Simulation summary

RPBE//r2SCAN+rVV10 gives the reaction Ru(tmm)(CO)3 → Ru(tmm)(CO)2* + CO* (Ru(tmm)(CO)3 = tricarbonyl(trimethylenemethane)ruthenium) on W(110), with half a layer of O in threefold hollows (2×1) (1.13 nm² cell) (remark: r2SCAN+rVV10 missed its lab check on barriers; a lower path may exist; the saddle may be that of another motion) an energy of the transition state with respect to the separated reactants of 1.57 eV.
rev-vdW-DF2//r2SCAN+rVV10 gives the reaction [C6H6N]* + Ru(acac)2(CO)2 → [C6H6N]Ru(acac)2(CO)* + CO (Ru(acac)2(CO)2 = bis(acetylacetonato)dicarbonylruthenium) at a full inhibitor layer of aniline (bound by aniline → C6H6N* + ½ H2; 4.5 per nm²), less one molecule per cell, on bare TiN(100) slab (A = 1.78 nm² per cell) (remark: not checked against measurements) an energy of the transition state with respect to the separated reactants of 2.30 eV, an activation barrier relative to the adsorbed state of 2.94 eV, a reaction energy with the products still adsorbed, referenced to the separated reactants of 1.71 eV and a ΔE_rxn (separated reactants → separated products) of 1.73 eV.
rev-vdW-DF2//r2SCAN+rVV10 gives the reaction CoCp2 → Co(C5H5)* + C5H5* (CoCp2 = bis(cyclopentadienyl)cobalt) at a full inhibitor layer of butanethiol (bound by BuSH → C4H9S* + ½ H2; 5.7 per nm²), less one molecule per cell, on bare (0001) face of ruthenium (A = 1.57 nm² per cell) (remark: not checked against measurements; from a constrained structure, not a true saddle; the true top may be higher) an energy of the transition state with respect to the separated reactants of 1.35 eV, an activation barrier relative to the adsorbed state of 1.81 eV and a shift of the transition-state energy by the inhibitor, inhibited less uninhibited surface, each at its best site of 2.38 eV.
r2SCAN+rVV10 predicts that the reaction O-H* + Hf(NMe2)4 → O-Hf(NMe2)3* + HNMe2 (Hf(NMe2)4 = tetrakis(dimethylamido)hafnium) at a full inhibitor layer of 1-octanethiol (bound by OctSH + OH* → C8H17S* + H2O; 4.2 per nm²) on amorphous HfO2 surface with an OH density of 6.7 nm⁻² (A = 1.19 nm² per cell) (remark: not checked against measurements; from a constrained structure, not a true saddle; one patch of a glass that a learned potential made) has an energy of the transition state with respect to the separated reactants of 4.24 eV, an activation barrier relative to the adsorbed state of 4.90 eV and a shift of the transition-state energy by the inhibitor, inhibited less uninhibited surface, each at its best site of 6.29 eV.
r2SCAN+rVV10 gives the reaction Ru(EtCp)2 → Ru(EtCp)* + EtCp* (Ru(EtCp)2 = bis(ethylcyclopentadienyl)ruthenium) at a full inhibitor layer of butyltrihydroxysilane (bound by Si(nBu)(OH)3 → SiC4H11O3* + ½ H2; 5.4 per nm²) on bare (111) face of copper (A = 1.48 nm² per cell) (remark: not checked against measurements; a surface atom is drawn up, over an unknown barrier; from a constrained structure, not a true saddle; the reference layer relaxed to a lower form) an energy of the transition state with respect to the separated reactants of 4.28 eV and an activation barrier relative to the adsorbed state of 4.82 eV.